Calculated properties

crystal  space group  system  method  remark  result
PdGeTe  Pmn2₁, No. 31  -  PET-MAD-S 1.6 (machine-learned potential)  -  shear modulus (VRH average) 38.53 GPa; E_VRH 101.5 GPa; Voigt-Reuss-Hill Poisson ratio ν_VRH 0.318; polycrystalline P-wave velocity 4.301 km/s; speed of sound (shear waves, polycrystal) 2.224 km/s; Debye temperature ΘD from the average sound velocity 265.4 K
Ga₅AlAs₆  P31m, No. 157  -  r2SCAN-L  doubtful: it includes the strain energy of another functional's geometry  E_f -0.44 eV atom⁻¹
Ti4NiCu  P4/mmm  -  EAM (force field)  doubtful: it relaxed to a cell whose proportions differ from the given one's by over 8%  shear modulus (VRH average) 37.14 GPa; E_VRH 100.5 GPa; elastic stiffness constant C11 128.6 GPa; elastic stiffness constant C12 104.2 GPa; elastic stiffness constant C13 108.2 GPa; elastic stiffness constant C33 131.4 GPa
Fe2AuC  C2/m  -  DFT-r2SCAN  doubtful: two programs disagree under PBEsol  highest Gamma-point phonon wavenumber of the calculated cell 661.1 cm^-1
W₆AlSi  Pm-3, No. 200  -  r2SCAN+SOC  -  atomic volume 15.1 Å^3/atom
platinum monosulfide  P4₂/mmc, No. 131  -0.5% uniaxial strain parallel to [100]  rev-vdW-DF2  -  strain energy Es 0.218 meV atom⁻¹; stress along the uniaxial loading direction (positive for tension) -0.734 GPa
In2Al3As2Sb3  R3m  -1.5% biaxial strain in the (0001) plane  DFT-PBEsol  -  frequency of the lowest Γ-point optical mode (negative values denote imaginary frequencies) 32.37 cm^-1
ZnRhIn₂  P4/mmm, No. 123  -  DFT-r2SCAN  -  mass density 9.450 g/cm³; mean nearest-neighbour distance 2.833 angstrom; cell parameter a 4.703 angstrom; lattice parameter c 3.161 angstrom; average nearest-neighbor distance at the 8-coordinate Zn site 2.833 angstrom
ordered NbS₁.₅Se₀.₅  Pm, No. 6  -  rVV10  -  E_f -1.08 eV atom⁻¹
MgCd₂Se₃  Cmc2₁, No. 36  +2% (001) biaxial strain  DFT-PBEsol  -  frequency of the lowest Γ-point optical mode (negative values denote imaginary frequencies) 38.04 cm^-1
Na2SnCl6  P-31m  -  DFT-HSE06  -  atomic volume 25.9 Å^3/atom
In2LuAlSe2S4  P1  -  MACE-MPA-0+D3(BJ) (machine-learned potential)  -  incompressibility 74 GPa